Relaxed structures from a DFT study of N on O's site in a stack of amorphous Al2O3 between TiN(001) electrodes with 5.2 more O per nm²

They can include metastable forms and reference structures, such as a clean host or a free molecule. Learned potentials proposed many of the starting structures, and made any amorphous part.

A periodic cell (Al68N65O114Ti65), relaxed in r2SCAN:
312
Lattice="10.79 0 0 0 10.79 0 0.1492 -0.0123 27.499" pbc="T T T"
Ti 8.803 4.177 0.036
N 0.953 0.566 0.144
N 9.287 2.199 0.137
N 6.777 3.844 0.144
N 0.142 4.625 0.115
Ti 2.285 5.055 0.079
N 4.294 5.512 0.065
N 8.463 6.379 0.115
Ti 10.598 6.871 0.094
Ti 8.053 8.508 0.063
N 7.598 10.481 0.148
N 5.131 1.335 0.163
N 2.648 2.997 0.157
N 1.82 7.181 0.231
N 5.911 7.976 0.187
N 10.099 8.864 0.186
N 3.475 9.626 0.207
N 8.85 4.259 2.14
N 9.684 0.124 2.199
Ti 0.959 0.557 2.236
N 3.053 0.936 2.22
Ti 5.124 1.363 2.211
N 7.192 1.77 2.205
Ti 9.275 2.158 2.217
N 0.564 2.598 2.189
Ti 2.667 2.996 2.226
N 4.707 3.425 2.229
Ti 6.747 3.824 2.215
Ti 0.154 4.63 2.198
N 2.226 5.08 2.191
Ti 4.308 5.499 2.238
N 6.363 5.923 2.16
Ti 8.423 6.348 2.195
N 10.523 6.757 2.193
N 3.879 7.577 2.244
Ti 5.895 7.996 2.215
N 8.018 8.425 2.186
N 1.394 9.259 2.228
Ti 3.466 9.652 2.232
N 5.533 10.072 2.226
Ti 7.605 10.51 2.236
Ti 1.851 7.185 2.26
Ti 10.114 8.884 2.267
Ti 9.684 0.118 4.329
N 0.97 0.526 4.329
N 5.124 1.354 4.328
N 9.271 2.186 4.315
N 2.635 3.013 4.327
N 6.778 3.847 4.329
Ti 8.857 4.269 4.31
N 0.144 4.677 4.31
Ti 2.216 5.088 4.309
N 4.293 5.503 4.346
Ti 6.368 5.916 4.319
N 8.44 6.339 4.311
Ti 10.514 6.75 4.304
N 1.803 7.167 4.348
N 5.95 7.996 4.332
Ti 8.023 8.413 4.324
N 10.102 8.834 4.346
Ti 1.387 9.24 4.341
N 3.46 9.653 4.343
N 7.612 10.491 4.33
Ti 3.055 0.933 4.37
Ti 7.19 1.775 4.353
Ti 0.565 2.606 4.361
Ti 4.709 3.425 4.373
Ti 3.876 7.583 4.386
Ti 5.536 10.073 4.377
Ti 0.948 0.5 6.433
Ti 5.127 1.344 6.435
Ti 9.283 2.164 6.421
Ti 2.628 3.018 6.428
Ti 6.785 3.863 6.448
Ti 0.141 4.696 6.406
Ti 8.457 6.364 6.413
Ti 1.777 7.166 6.45
Ti 5.959 8 6.433
Ti 10.107 8.842 6.448
Ti 3.444 9.643 6.441
Ti 7.644 10.483 6.424
N 9.688 0.111 6.462
N 3.042 0.932 6.5
N 7.2 1.771 6.478
N 0.557 2.604 6.48
N 4.704 3.425 6.505
N 8.862 4.268 6.471
N 2.21 5.087 6.483
Ti 4.283 5.505 6.468
N 6.373 5.93 6.478
N 10.509 6.756 6.454
N 3.878 7.58 6.507
N 8.028 8.421 6.499
N 1.383 9.236 6.482
N 5.539 10.068 6.519
N 0.976 0.518 8.508
N 5.107 1.346 8.509
N 9.284 2.183 8.471
N 2.63 2.996 8.515
N 6.8 3.857 8.518
N 0.135 4.691 8.53
N 4.296 5.501 8.528
N 8.428 6.357 8.484
N 1.781 7.143 8.481
N 5.969 8.008 8.536
N 10.085 8.848 8.513
N 3.471 9.645 8.543
N 7.623 10.499 8.533
Ti 3.036 0.901 8.621
Ti 7.227 1.717 8.616
Ti 0.565 2.594 8.601
Ti 4.644 3.353 8.633
Ti 8.893 4.266 8.616
Ti 3.893 7.616 8.635
Ti 2.159 5.098 8.75
Ti 6.442 5.988 8.67
Ti 8.007 8.471 8.709
Ti 5.538 10.083 8.671
Ti 10.481 6.758 8.812
Ti 1.369 9.219 8.803
Ti 9.722 0.128 8.895
O 7.148 2.001 10.436
O 8.651 4.17 10.548
O 2.51 5.117 10.541
O 6.258 5.654 10.497
O 3.887 7.312 10.536
O 1.48 9.002 10.529
O 9.812 0.165 10.618
O 3.021 0.93 10.619
O 0.514 2.655 10.559
O 4.861 3.616 10.55
O 10.312 6.851 10.553
Al 6.774 3.861 10.723
O 7.95 8.555 10.717
O 5.566 10.15 10.725
Al 4.397 5.542 10.761
Al 1.828 1.907 11.525
Al 10.005 3.51 11.477
Al 2.541 8.021 11.502
Al 4.167 0.024 11.604
Al 9.346 7.846 11.593
Al 6.846 9.481 11.8
Al 7.441 1.703 12.135
O 2.752 3.196 12.291
Al 2.012 4.926 12.306
O 3.476 9.325 12.314
Al 10.015 0.087 12.396
O 7.798 0.021 12.46
O 9.166 2.229 12.457
O 6.481 3.198 12.485
O 0.23 4.501 12.483
O 4.388 5.228 12.531
O 1.937 6.757 12.542
O 0.971 0.821 12.614
Al 4.603 3.334 12.591
O 10.187 9.072 12.58
O 4.716 1.145 12.895
O 8.537 6.894 12.857
O 6.006 8.686 13.238
Al 4.302 8.705 13.734
O 8.555 7.829 14.005
O 10.002 0.49 14.229
Al 9.365 2.423 14.248
Al 10.403 8.347 14.228
O 8.995 4.197 14.339
Al 10.81 4.627 14.338
O 1.962 4.902 14.258
Al 1.012 1.141 14.414
O 4.439 3.752 14.443
Al 4.775 5.576 14.382
Al 1.933 6.833 14.415
O 3.806 7.15 14.366
O 1.448 8.63 14.422
O 10.733 6.544 14.459
Al 4.219 0.916 14.608
O 2.705 1.785 14.59
O 0.285 2.768 14.603
O 6.489 6.148 14.584
Al 6.913 8.025 14.684
O 3.867 9.977 14.903
Al 2.76 3.48 15.007
O 8.093 1.602 15.147
Al 7.827 5.149 15.247
O 7.364 9.74 15.416
Al 8.859 10.679 15.492
Al 2.295 9.503 15.68
O 9.9 9.122 15.76
O 1.382 0.181 15.893
O 5.243 1.43 15.943
Al 6.775 2.26 16.017
O 6.963 3.966 16.247
O 1.579 6.772 16.203
O 10.748 4.672 16.311
Al 10.571 6.409 16.293
O 6.042 7.997 16.319
O 4.411 5.536 16.388
O 8.728 6.256 16.351
O 2.341 3.554 16.783
Al 6.957 9.369 17.103
Al 5.46 6.631 17.224
O 2.856 8.752 17.205
O 8.861 0.048 17.358
Al 0.62 3.552 17.43
O 10.797 1.898 17.529
Al 3.554 4.573 17.606
Al 9.85 9.203 17.566
Al 1.361 0.679 17.652
O 3.277 0.913 17.821
O 6.923 1.913 17.772
Al 1.794 7.34 17.822
O 10.596 7.433 17.844
Al 5.074 1.456 17.852
Al 8.297 6.669 18.012
O 8.189 8.438 17.996
O 0.642 9.86 18.036
Al 6.88 3.841 18.146
O 6.758 5.8 18.118
O 5.692 10.141 18.115
O 4.818 3.39 18.165
Al 9.03 1.644 18.308
Al 4.176 9.149 18.269
O 8.737 3.491 18.351
O 2.494 5.767 18.456
O 4.721 7.489 18.587
O 0.415 3.9 19.242
O 9.242 6.104 19.448
O 1.477 0.743 19.563
Al 3.221 1.014 19.636
O 1.504 7.731 19.625
O 5.036 1.255 19.731
Al 9.495 4.35 19.668
Al 0.985 9.803 19.801
O 3.695 9.883 19.805
O 6.621 3.794 19.898
Al 10.493 7.382 19.893
O 10.035 9.182 20.021
O 9.256 1.215 20.06
O 4.379 5.287 20.069
O 3.092 2.764 20.219
Al 4.834 3.472 20.18
Al 2.808 6.241 20.188
Al 5.28 6.878 20.249
Al 5.678 10.316 20.224
O 6.215 8.513 20.436
Al 1.535 3.454 20.583
Al 8.889 10.328 21.026
O 3.747 7.482 21.147
O 7.14 0.15 21.173
O 1.804 5.124 21.155
O 8.944 3.846 21.285
O 6.644 6.201 21.326
O 1.681 9.76 21.433
Al 6.973 4.359 21.534
O 10.62 6.862 21.636
Al 3.404 9.181 21.634
Al 9.699 2.095 21.672
Al 7.061 7.865 21.834
O 0.608 2.691 21.87
O 4.881 10.177 21.9
O 5.413 3.417 21.953
O 8.566 8.729 22.046
O 9.982 0.301 22.256
Al 0.896 5.746 22.498
Al 6.049 0.446 22.658
Al 0.743 10.406 22.808
Al 9.816 7.823 22.915
O 7.336 4.613 23.29
O 9.055 2.424 23.402
O 1.709 0.959 23.512
O 4.742 1.401 23.47
O 2.003 6.644 23.509
O 6.439 7.774 23.506
O 0.34 8.824 23.548
O 3.081 9.436 23.491
Al 1.296 2.75 23.638
Al 4.574 3.331 23.563
O 2.798 3.686 23.557
O 10.915 4.567 23.616
Al 9.029 4.278 23.689
O 9.007 6.499 23.739
O 4.754 5.287 23.791
O 7.329 10.655 23.798
Al 6.339 5.972 23.936
Al 3.35 0.368 24.011
Al 2.026 8.252 24.326
Al 3.177 5.633 24.431
Al 8.524 1.08 24.461
Al 6.945 9.08 24.636
O 0.693 2.879 25.438
O 4.872 3.331 25.427
O 3.564 7.288 25.391
O 9.708 0.258 25.475
O 9.193 4.53 25.534
Al 0.312 4.771 25.523
Al 8.743 6.505 25.519
O 7.437 1.837 25.612
O 6.905 6.044 25.609
O 8.218 8.328 25.628
O 5.64 9.718 25.606
O 3.262 0.779 25.686
O 2.1 5.087 25.72
O 10.62 6.568 25.763
O 1.594 9.144 25.752
Ti 4.874 3.389 27.136
Ti 3.919 7.539 27.146
Ti 9.84 0.123 27.234
Ti 7.312 1.739 27.339
Ti 0.733 2.527 27.278
Ti 5.627 10.001 27.348
Ti 3.223 0.932 27.392
Ti 6.454 5.94 27.459
Ti 1.535 9.285 27.459

A periodic cell (Al68N66O113Ti65, net moment 2 μB), relaxed in HSE06:
312
Lattice="10.79 0 0 0 10.79 0 0.1492 -0.0123 27.499" pbc="T T T"
Ti 6.325 5.936 0.015
Ti 8.833 4.144 0.084
Ti 2.299 5.046 0.119
N 4.319 5.467 0.141
Ti 10.615 6.85 0.138
Ti 8.049 8.503 0.107
N 0.968 0.545 0.183
N 5.138 1.329 0.201
N 9.297 2.186 0.176
N 2.668 2.988 0.197
N 6.798 3.833 0.193
N 0.166 4.619 0.153
N 8.475 6.371 0.165
N 5.936 7.963 0.241
N 10.112 8.838 0.243
N 7.616 10.465 0.198
N 1.816 7.166 0.288
N 3.478 9.635 0.253
N 9.697 0.113 2.223
N 3.065 0.924 2.248
Ti 5.155 1.376 2.24
N 7.208 1.755 2.232
N 0.574 2.585 2.214
N 4.723 3.407 2.248
Ti 6.728 3.823 2.248
N 8.87 4.245 2.162
Ti 0.192 4.607 2.246
N 2.242 5.063 2.212
N 6.378 5.908 2.183
Ti 8.438 6.362 2.238
N 10.539 6.742 2.222
N 8.031 8.409 2.208
Ti 0.95 0.535 2.266
Ti 9.269 2.114 2.267
Ti 2.713 2.965 2.258
Ti 4.324 5.446 2.28
Ti 1.862 7.188 2.296
N 3.889 7.563 2.257
Ti 5.909 7.967 2.265
Ti 10.133 8.893 2.302
N 1.409 9.25 2.256
Ti 3.459 9.676 2.27
N 5.544 10.056 2.259
Ti 7.645 10.475 2.277
N 0.989 0.516 4.339
N 5.133 1.338 4.335
N 9.288 2.173 4.325
N 2.643 3.001 4.332
N 6.795 3.827 4.342
Ti 8.903 4.241 4.332
N 0.158 4.665 4.318
Ti 2.194 5.096 4.325
Ti 6.403 5.907 4.334
N 8.453 6.324 4.326
Ti 10.503 6.688 4.323
N 5.968 7.984 4.342
Ti 8.001 8.407 4.337
N 3.473 9.637 4.343
N 7.621 10.483 4.349
Ti 9.701 0.133 4.367
Ti 3.075 0.886 4.397
Ti 7.204 1.756 4.371
Ti 0.575 2.632 4.378
Ti 4.71 3.392 4.407
N 4.307 5.492 4.363
N 1.813 7.152 4.358
Ti 3.922 7.605 4.402
N 10.112 8.816 4.367
Ti 1.435 9.207 4.386
Ti 5.52 10.059 4.397
Ti 0.936 0.481 6.42
Ti 5.163 1.38 6.424
Ti 9.262 2.131 6.396
Ti 2.681 3.008 6.416
Ti 6.751 3.873 6.446
Ti 0.167 4.684 6.38
Ti 8.472 6.379 6.406
Ti 1.782 7.148 6.44
Ti 5.981 7.951 6.409
Ti 3.444 9.647 6.418
Ti 7.688 10.44 6.419
N 9.7 0.1 6.512
N 3.055 0.921 6.505
N 7.211 1.754 6.487
N 0.567 2.591 6.481
N 4.718 3.411 6.524
N 8.874 4.251 6.473
N 2.218 5.072 6.488
Ti 4.299 5.455 6.463
N 6.388 5.921 6.488
N 10.523 6.739 6.459
N 3.895 7.568 6.504
N 8.037 8.405 6.5
Ti 10.112 8.831 6.457
N 1.398 9.222 6.513
N 5.55 10.054 6.522
N 0.992 0.505 8.482
N 5.115 1.346 8.498
N 9.294 2.149 8.477
N 2.649 2.988 8.503
N 6.804 3.848 8.508
N 0.145 4.683 8.535
N 4.305 5.488 8.514
N 8.433 6.342 8.47
N 1.8 7.138 8.457
N 5.992 7.987 8.536
N 7.631 10.498 8.499
Ti 3.04 0.879 8.593
Ti 7.228 1.685 8.603
Ti 0.579 2.617 8.57
Ti 4.633 3.329 8.616
Ti 8.919 4.219 8.587
Ti 3.931 7.616 8.603
N 10.097 8.849 8.553
Ti 1.447 9.19 8.649
N 3.465 9.63 8.562
Ti 5.529 10.068 8.634
Ti 2.154 5.096 8.717
Ti 6.477 5.971 8.655
Ti 9.767 0.175 8.761
Ti 10.462 6.703 8.813
Ti 7.962 8.477 8.765
O 7.151 1.985 10.417
O 0.515 2.63 10.53
O 4.861 3.611 10.528
O 8.665 4.143 10.514
O 2.502 5.116 10.504
O 6.255 5.651 10.466
O 10.342 7.022 10.499
O 3.859 7.32 10.488
O 1.279 8.956 10.511
O 3.031 0.92 10.598
O 8.107 8.665 10.632
O 9.901 10.704 10.579
Al 6.777 3.857 10.667
Al 4.387 5.541 10.7
O 5.62 10.135 10.708
Al 10.149 8.8 10.809
Al 10.025 3.511 11.439
Al 2.491 8.029 11.42
Al 1.846 1.915 11.497
Al 4.208 0.018 11.558
Al 6.945 9.471 11.76
Al 7.414 1.72 12.12
O 3.446 9.328 12.228
O 2.762 3.206 12.263
Al 2.026 4.937 12.268
O 7.844 0.05 12.441
Al 9.959 0.241 12.397
O 9.19 2.198 12.417
O 6.483 3.218 12.449
Al 4.604 3.368 12.539
O 0.242 4.495 12.454
O 4.374 5.246 12.486
O 1.941 6.772 12.505
O 0.948 0.894 12.609
O 10.235 9.225 12.563
O 8.457 6.795 12.781
O 4.734 1.131 12.867
O 5.994 8.703 13.182
N 8.465 7.665 13.633
Al 4.277 8.715 13.65
Al 10.473 8.374 14.093
O 9.996 0.572 14.245
Al 9.359 2.439 14.239
O 1.966 4.92 14.229
O 8.986 4.211 14.309
Al 10.817 4.636 14.303
Al 4.764 5.587 14.338
O 3.816 7.163 14.327
Al 1.012 1.179 14.406
O 4.44 3.775 14.404
O 10.722 6.565 14.392
Al 1.952 6.841 14.374
O 1.484 8.638 14.373
Al 4.216 0.925 14.571
O 2.707 1.808 14.579
O 0.279 2.803 14.603
O 6.476 6.136 14.557
Al 6.87 8.029 14.649
O 3.861 9.98 14.843
Al 2.769 3.505 14.992
O 8.026 1.617 15.063
Al 7.808 5.138 15.241
O 7.351 9.712 15.357
Al 8.819 10.693 15.417
O 9.86 9.107 15.616
Al 2.309 9.51 15.647
O 1.383 0.181 15.868
O 5.223 1.435 15.923
Al 6.751 2.266 16.003
O 6.96 3.965 16.244
Al 10.558 6.443 16.217
O 1.567 6.805 16.154
O 10.738 4.706 16.29
O 8.71 6.294 16.277
O 6.027 7.993 16.286
O 4.409 5.545 16.384
O 2.334 3.589 16.764
Al 6.927 9.371 17.055
Al 5.472 6.63 17.212
O 2.823 8.78 17.202
O 8.854 0.067 17.262
Al 0.613 3.583 17.416
Al 9.826 9.197 17.43
O 10.795 1.922 17.516
Al 1.34 0.678 17.63
Al 3.546 4.596 17.608
O 3.26 0.921 17.803
Al 5.061 1.449 17.84
O 6.91 1.916 17.754
Al 1.739 7.358 17.786
O 10.551 7.455 17.751
O 8.182 8.464 17.937
Al 8.336 6.693 17.968
O 0.563 9.876 18.008
Al 6.866 3.845 18.148
O 6.792 5.816 18.088
O 5.664 10.152 18.057
O 4.804 3.396 18.157
Al 9.024 1.643 18.284
O 8.723 3.493 18.349
Al 4.161 9.159 18.257
O 2.457 5.799 18.428
O 4.725 7.503 18.563
O 0.407 3.916 19.242
O 9.261 6.125 19.432
O 1.464 0.719 19.526
Al 3.199 1.028 19.608
O 1.438 7.746 19.591
O 5.013 1.251 19.719
Al 9.484 4.357 19.66
Al 0.927 9.801 19.77
O 3.696 9.892 19.803
O 6.583 3.817 19.898
O 9.205 1.199 20.035
O 4.339 5.307 20.021
Al 10.463 7.4 19.959
O 10.009 9.178 20.076
O 3.059 2.772 20.199
Al 4.801 3.494 20.181
Al 2.768 6.25 20.159
Al 5.24 6.897 20.236
Al 5.627 10.325 20.259
O 6.168 8.528 20.448
Al 1.514 3.473 20.609
Al 8.837 10.331 21.027
O 3.69 7.496 21.119
O 7.093 0.147 21.207
O 1.794 5.15 21.174
O 8.899 3.842 21.259
O 6.587 6.219 21.319
O 1.638 9.772 21.406
Al 6.93 4.381 21.542
Al 3.359 9.196 21.626
Al 9.636 2.12 21.666
O 10.637 6.858 21.692
O 0.55 2.693 21.858
Al 6.99 7.871 21.858
O 4.842 10.163 21.929
O 5.366 3.463 21.962
O 8.514 8.703 22.046
O 9.911 0.331 22.244
Al 0.949 5.758 22.569
Al 6.017 0.414 22.709
Al 0.679 10.455 22.747
Al 9.754 7.805 22.921
O 7.325 4.643 23.294
O 9.031 2.447 23.428
O 1.629 0.949 23.529
O 4.717 1.39 23.484
O 2.758 3.55 23.476
O 0.24 8.886 23.52
O 3 9.468 23.485
Al 1.239 2.743 23.647
Al 4.503 3.345 23.575
O 0.134 4.573 23.648
O 2.013 6.719 23.611
O 6.432 7.762 23.553
Al 9.015 4.306 23.745
O 4.707 5.302 23.846
O 9.014 6.481 23.793
O 7.317 10.648 23.835
Al 3.289 0.405 24.023
Al 6.316 5.96 24.003
Al 1.829 8.376 24.256
Al 8.508 1.093 24.5
Al 3.258 5.87 24.618
Al 6.949 9.069 24.693
O 9.692 0.271 25.521
O 0.695 2.89 25.485
O 4.852 3.329 25.46
O 9.205 4.527 25.582
Al 0.343 4.769 25.559
Al 8.751 6.488 25.58
O 3.775 7.299 25.576
O 3.234 0.763 25.713
O 7.441 1.833 25.673
O 2.145 5.1 25.746
O 6.912 6.021 25.662
O 8.223 8.311 25.679
O 5.68 9.729 25.682
O 10.629 6.557 25.814
O 1.576 9.084 25.793
Ti 4.883 3.373 27.155
Ti 9.853 0.135 27.268
Ti 0.736 2.53 27.32
Ti 3.988 7.538 27.316
Ti 3.225 0.91 27.413
Ti 7.335 1.722 27.391
Ti 5.642 9.995 27.41
Ti 1.563 9.261 27.493

A periodic cell (Al68N66O113Ti65, net moment 1 μB), relaxed in HSE06:
312
Lattice="10.79 0 0 0 10.79 0 0.1492 -0.0123 27.499" pbc="T T T"
Ti 6.328 5.941 0.006
Ti 8.837 4.133 0.069
N 0.171 4.616 0.144
Ti 2.306 5.05 0.115
N 4.327 5.469 0.129
Ti 10.627 6.841 0.135
Ti 8.081 8.507 0.1
N 0.978 0.55 0.171
N 5.146 1.326 0.191
N 9.307 2.19 0.164
N 2.671 2.982 0.186
N 6.813 3.832 0.184
N 8.477 6.371 0.158
N 5.939 7.958 0.234
N 10.12 8.839 0.219
N 3.489 9.634 0.243
N 7.625 10.464 0.185
N 1.83 7.164 0.273
N 9.707 0.109 2.199
N 3.079 0.928 2.236
Ti 5.16 1.378 2.235
N 7.217 1.75 2.224
N 0.586 2.588 2.203
N 4.731 3.402 2.244
Ti 6.762 3.832 2.243
N 8.876 4.245 2.152
Ti 0.168 4.601 2.243
N 2.252 5.061 2.209
N 6.386 5.908 2.169
Ti 8.41 6.344 2.226
N 10.545 6.741 2.214
N 3.899 7.561 2.24
N 8.043 8.411 2.199
N 1.42 9.248 2.23
N 5.556 10.057 2.248
Ti 0.964 0.535 2.253
Ti 9.294 2.121 2.254
Ti 2.701 2.958 2.252
Ti 4.366 5.449 2.275
Ti 1.901 7.187 2.291
Ti 5.895 7.955 2.256
Ti 10.164 8.9 2.289
Ti 3.456 9.673 2.263
Ti 7.657 10.481 2.268
Ti 9.685 0.129 4.332
N 1.002 0.513 4.336
N 5.142 1.337 4.329
N 9.3 2.173 4.321
N 2.66 2.996 4.326
N 6.803 3.823 4.34
Ti 8.928 4.242 4.318
N 0.171 4.658 4.31
Ti 2.196 5.093 4.323
Ti 6.408 5.901 4.318
N 8.469 6.321 4.313
Ti 10.538 6.688 4.314
N 1.821 7.156 4.348
N 5.982 7.985 4.337
Ti 8.036 8.423 4.33
N 10.12 8.817 4.344
Ti 1.408 9.199 4.342
N 3.486 9.633 4.347
N 7.637 10.482 4.336
Ti 3.116 0.891 4.387
Ti 7.184 1.734 4.362
Ti 0.615 2.633 4.37
Ti 4.706 3.382 4.396
N 4.313 5.49 4.358
Ti 3.908 7.596 4.391
Ti 5.572 10.076 4.368
Ti 0.953 0.466 6.428
Ti 5.167 1.348 6.42
Ti 9.302 2.122 6.407
Ti 2.668 2.99 6.41
Ti 6.791 3.882 6.444
Ti 0.157 4.679 6.37
Ti 8.447 6.365 6.394
N 10.533 6.739 6.439
Ti 1.829 7.167 6.428
Ti 5.955 7.954 6.407
Ti 10.156 8.85 6.43
Ti 3.446 9.646 6.421
Ti 7.694 10.442 6.4
N 9.71 0.095 6.466
N 3.071 0.915 6.503
N 7.226 1.748 6.475
N 0.581 2.586 6.477
N 4.729 3.401 6.515
N 8.889 4.252 6.466
N 2.232 5.067 6.479
Ti 4.343 5.465 6.459
N 6.4 5.924 6.485
N 3.904 7.567 6.505
N 8.048 8.408 6.481
N 1.416 9.22 6.48
N 5.564 10.05 6.506
N 9.309 2.163 8.444
N 1.807 7.137 8.446
N 1.006 0.498 8.479
N 5.132 1.328 8.499
N 2.659 2.976 8.501
N 6.823 3.852 8.493
N 0.155 4.674 8.513
N 4.324 5.482 8.507
N 8.446 6.343 8.453
N 5.997 7.986 8.513
N 10.116 8.846 8.473
N 3.497 9.626 8.533
N 7.654 10.49 8.505
Ti 3.084 0.854 8.612
Ti 7.226 1.675 8.584
Ti 0.61 2.612 8.576
Ti 4.628 3.335 8.607
Ti 8.945 4.228 8.59
Ti 3.932 7.625 8.606
Ti 2.162 5.098 8.709
Ti 6.49 5.98 8.662
Ti 8.022 8.481 8.687
Ti 10.501 6.722 8.758
Ti 1.378 9.179 8.768
Ti 5.584 10.056 8.753
Ti 9.755 0.134 8.869
O 7.161 1.984 10.395
O 0.543 2.646 10.532
O 4.865 3.608 10.514
O 8.675 4.143 10.504
O 2.509 5.122 10.504
O 6.274 5.639 10.466
O 10.375 6.863 10.492
O 3.902 7.305 10.495
O 1.47 8.967 10.479
O 9.84 0.155 10.582
O 3.064 0.902 10.608
O 8.02 8.561 10.61
Al 6.781 3.838 10.664
Al 4.399 5.524 10.704
O 5.644 10.08 10.759
Al 10.027 3.495 11.44
Al 2.546 7.999 11.443
Al 1.852 1.882 11.501
Al 9.413 7.881 11.509
Al 4.222 10.772 11.604
Al 6.978 9.332 11.961
Al 7.439 1.688 12.089
O 2.749 3.197 12.264
Al 2.011 4.926 12.263
O 3.39 9.339 12.281
O 7.864 0.026 12.445
Al 9.959 0.133 12.373
O 9.168 2.23 12.427
O 6.475 3.177 12.437
Al 4.597 3.332 12.549
O 0.224 4.507 12.458
O 4.383 5.227 12.49
O 1.942 6.765 12.53
O 0.948 0.85 12.608
O 10.214 9.089 12.587
O 8.593 6.893 12.757
O 4.693 1.152 12.89
N 7.949 7.978 13.196
O 5.783 8.87 13.331
Al 4.115 8.754 13.761
O 9.985 0.514 14.216
Al 9.331 2.446 14.22
O 1.931 4.915 14.246
Al 10.613 8.448 14.183
O 8.97 4.224 14.311
Al 10.789 4.638 14.305
Al 4.76 5.58 14.329
Al 0.985 1.18 14.4
O 4.419 3.772 14.415
O 10.697 6.636 14.4
Al 1.958 6.815 14.408
O 3.788 7.136 14.369
O 1.574 8.665 14.426
Al 4.196 0.954 14.599
O 2.675 1.82 14.601
O 0.242 2.794 14.599
O 6.455 6.151 14.571
Al 6.771 8.07 14.65
O 3.807 10.039 14.947
Al 2.751 3.513 15.012
O 8.045 1.616 15.096
Al 7.792 5.158 15.229
O 7.338 9.729 15.407
Al 8.81 10.694 15.431
O 9.857 9.09 15.644
Al 2.288 9.57 15.753
O 1.32 0.213 15.895
O 5.218 1.459 15.944
Al 6.757 2.271 16.015
O 6.96 3.973 16.245
Al 10.524 6.465 16.223
O 1.534 6.809 16.176
O 10.71 4.725 16.283
O 8.683 6.329 16.265
O 5.98 8.008 16.315
O 4.391 5.534 16.404
O 2.307 3.6 16.782
Al 6.903 9.364 17.081
Al 5.452 6.624 17.222
O 2.814 8.765 17.247
O 8.873 0.074 17.282
Al 0.584 3.608 17.423
O 10.771 1.95 17.542
Al 9.81 9.212 17.474
Al 3.53 4.593 17.628
Al 1.305 0.711 17.657
O 3.238 0.933 17.81
Al 5.043 1.475 17.849
O 6.912 1.922 17.768
Al 1.723 7.35 17.809
O 10.526 7.456 17.778
Al 8.32 6.701 17.97
O 8.165 8.471 17.959
O 0.575 9.874 18.011
O 6.782 5.817 18.089
O 5.658 10.145 18.106
O 4.792 3.396 18.166
Al 6.862 3.859 18.151
Al 9.001 1.658 18.292
Al 4.16 9.14 18.288
O 8.713 3.512 18.354
O 2.442 5.796 18.447
O 4.713 7.485 18.586
O 0.391 3.94 19.251
O 9.234 6.132 19.442
O 1.446 0.725 19.544
Al 3.184 1.029 19.616
O 1.425 7.748 19.605
O 4.997 1.261 19.726
Al 9.468 4.369 19.672
Al 0.933 9.794 19.775
O 3.675 9.896 19.813
O 6.575 3.821 19.901
O 9.193 1.212 20.043
O 4.33 5.3 20.038
Al 10.446 7.403 19.955
O 9.999 9.188 20.059
O 3.045 2.776 20.202
Al 4.795 3.486 20.189
Al 2.763 6.248 20.175
Al 5.232 6.889 20.253
Al 5.624 10.329 20.252
O 6.156 8.524 20.456
Al 1.502 3.48 20.611
Al 8.831 10.336 21.025
O 3.683 7.495 21.13
O 7.088 0.147 21.202
O 1.787 5.151 21.184
O 8.89 3.848 21.27
O 6.582 6.216 21.33
O 1.63 9.768 21.414
Al 6.925 4.378 21.547
Al 3.355 9.197 21.631
Al 9.631 2.121 21.669
O 10.627 6.862 21.688
O 0.544 2.694 21.859
Al 6.988 7.872 21.86
O 4.838 10.168 21.925
O 5.366 3.454 21.965
O 8.513 8.704 22.04
O 9.906 0.33 22.244
Al 0.935 5.763 22.57
Al 6.014 0.413 22.707
Al 0.672 10.455 22.752
Al 9.749 7.807 22.922
O 7.32 4.638 23.298
O 9.029 2.445 23.426
O 1.628 0.948 23.524
O 4.717 1.389 23.485
O 2.759 3.548 23.476
O 0.236 8.885 23.523
O 3.002 9.465 23.484
Al 1.241 2.743 23.642
Al 4.504 3.341 23.576
O 0.132 4.571 23.647
O 2.006 6.718 23.608
O 6.432 7.763 23.553
Al 9.013 4.304 23.739
O 4.706 5.301 23.84
O 9.012 6.477 23.788
O 7.317 10.645 23.829
Al 3.289 0.403 24.018
Al 6.314 5.96 23.999
Al 1.829 8.375 24.254
Al 8.508 1.088 24.495
Al 3.255 5.866 24.608
Al 6.95 9.068 24.693
O 9.696 0.269 25.512
O 0.702 2.888 25.48
O 4.855 3.329 25.458
O 9.205 4.523 25.578
Al 0.345 4.769 25.554
Al 8.753 6.487 25.576
O 3.775 7.298 25.561
O 3.237 0.764 25.705
O 7.441 1.829 25.665
O 2.147 5.098 25.741
O 6.914 6.021 25.656
O 8.229 8.31 25.671
O 5.684 9.728 25.682
O 10.63 6.553 25.808
O 1.582 9.09 25.786
Ti 4.884 3.374 27.152
Ti 9.854 0.127 27.26
Ti 0.761 2.532 27.31
Ti 3.982 7.536 27.302
Ti 3.244 0.908 27.404
Ti 7.334 1.714 27.382
Ti 5.658 9.993 27.411
Ti 1.561 9.257 27.489
